Calculations on a H interstitial defect in m-zirconia (net spin 1 μB at charge 0 and 0 μB at charge -1, in a metastable form at charge 0) with r2SCAN (remark: one charge is never the lowest (negative U); this method missed its lab check) yield a trap level E_t − E_v (0/-) of 1.89 eV and a trap depth E_c − E_t (0/-) of 2.26 eV.

Calculations on N on O's site in amorphous InGaZnO4 (at an O site originally bonded to Zn at 1.96 Å, In at 2.03 Å, In at 2.08 Å, Fermi level at the conduction band minimum, against ½N2 and ½O2) with DD-PBE0 (remark: a learned potential made the glass; not checked against measurements, and a related check on crystals missed; one site in one model) yield an E^f (q = +1) of 6.26 eV and an E^f (q = -1) of 3.84 eV.

With rev-vdW-DF2, we obtain for gaseous ZnC4H12N2, the monomer of Zn4(C2H7N2)4(Et)4 (C2H7N2 has SMILES CN(C)[NH-]) (from the crystal with space group P21/c, 4 formula units per primitive cell) a molecular dipole moment of 0.54 D.

Calculations on In replacing Al in zincblende aluminum phosphide (F4̄3m) (with the pure elements as reservoirs) with r²SCAN with HSE06 band edges (remark: not checked against measurements) yield a defect formation energy E^f for a mid-gap Fermi level of 0.86 eV and a stable charge state q at midgap E_F of 0.00 e.